DFT results

Q: What does DFT (PBEsol) give for Zr2Mo3Ir in R-3m?
A: The density of states N(E) averaged over approximately EF ± 0.2 eV is 0.762 states/eV per atom, the modulus of rigidity (Hill average) is 66.44 GPa, the polycrystalline Young's modulus (Hill) is 181.1 GPa, the elastic stiffness coefficient c11 is 314.5 GPa, the elastic stiffness coefficient c12 is 180.8 GPa and the elastic stiffness coefficient c13 is 157.4 GPa.

Q: What does PET-OMAD-S (machine-learned potential) give for ScGa4AlAs6 in P3m1 (remark: doubtful: the cell is unstable against strain in DFT)?
A: The elastic stiffness coefficient c11 is 100.5 GPa, the elastic stiffness coefficient c12 is 46.42 GPa, the elastic stiffness coefficient c13 is 36.55 GPa, the elastic stiffness coefficient c33 is 126.5 GPa and the elastic stiffness coefficient c44 is -23.20 GPa.

Task: estimate the LAK result for Hf2Ag in I4/mmm.
Answer: density of states N(E) averaged over approximately EF ± 0.2 eV 0.324 states/eV per atom and mean magnitude of the group velocity on the Fermi surface 5.562 10⁵ m/s

Q: What does DFT (PBEsol) give for Ta3Co in P4/mmm?
A: The density of states N(E) averaged over approximately EF ± 0.2 eV is 0.900 states/eV per atom, the mean magnitude of the group velocity on the Fermi surface is 3.901 10⁵ m/s, the modulus of rigidity (Hill average) is 59.41 GPa, the polycrystalline Young's modulus (Hill) is 163.7 GPa, the elastic stiffness coefficient c11 is 293.5 GPa and the elastic stiffness coefficient c12 is 218.7 GPa.

Task: estimate the r2SCAN meta-GGA result for ordered Sc0.5In0.5N in Pmmn.
Answer: lattice constant a 3.260 Å, unit-cell edge length b 4.596 Å, length of lattice vector c 6.448 Å, density 6.455 g/cm³, avg. NN distance rNN 2.258 Å and min. Sc–1NN distance 2.226 Å

Q: What does MACE-MPA-0 (machine-learned potential) give for Li2InGaS4 in I-4?
A: The lowest zone-center optical phonon frequency (negative if imaginary) is 102.8 1/cm.

Experimentally, unstrained BeO (wurtzite, P63mc) has a band gap of 10.63 eV (77 K, direct).
Task: estimate the DFT-LDA result for wurtzite BeO in P63mc (+2.25% shear strain between [1-100] and [11-20]).
Answer: calculated minimum direct band gap 7.584 eV

Task: estimate the PET-OMat-S (machine-learned potential) result for Ba2MgS3 in P-3m1.
Answer: modulus of rigidity (Hill average) 19.40 GPa, polycrystalline Young's modulus (Hill) 51.28 GPa, elastic stiffness coefficient c11 65.05 GPa, elastic stiffness coefficient c12 42.76 GPa, elastic stiffness coefficient c13 32.49 GPa and elastic stiffness coefficient c33 87.27 GPa

Task: estimate the MACE-MPA-0 (machine-learned potential) result for Mg2LaSc3Zr2O2 in Fmmm.
Answer: V/N 20 Å^3/atom

Q: What does PBEsol+DMFT give for Zr2Ti2GeSi in P4mm?
A: The maximum long-time d-shell magnetic moment in the paramagnetic phase is 0.293 μ_B, the maximum equal-time d-shell moment is 1.657 μ_B and the effective mass enhancement is 1.246.

Q: What does HISS give for CdPbP2 in I-42d (on the lattice of CdGeP2)?
A: The calculated E_gap is 1.1 eV.

Task: estimate the rSCAN result for ZrRhNiCu in Pmmm (+4.5% uniaxial strain along [001], other dimensions held).
Answer: calculated E_gap 0.0 eV

Task: estimate the HSE12 result for Sc3AlN in P63/mmc.
Answer: lowest zone-center optical phonon frequency (negative if imaginary) 126.9 1/cm

Q: What does HSE06 hybrid DFT give for SnGeTiO6 in P312 (on the lattice of SnGeSiO6)?
A: The lowest zone-center optical phonon frequency (negative if imaginary) is 118.3 1/cm.

Q: What does r2SCAN+D3(BJ)-ATM+SOC give for ordered Sn0.25Ge0.75S2 in C2/m?
A: The V/N is 21 Å^3/atom.

Task: estimate the r2SCAN meta-GGA result for TlS3Cl in R3m.
Answer: formation energy per atom -0.1 eV/atom